First-principles data

With DFT-PBEsol, we obtain for the (11-20) surface of HfTi2C2 [R-3m] (4.7 Å film) a N(E) within ~0.2 eV of EF of 0.786 states/eV per atom.
Calculations on a (100)-oriented Zr₂WSi₂ surface [P4/mbm, tetragonal] (13.3 Å film) with DFT-PBEsol yield a surface energy per unit area of 2.74 J/m^2.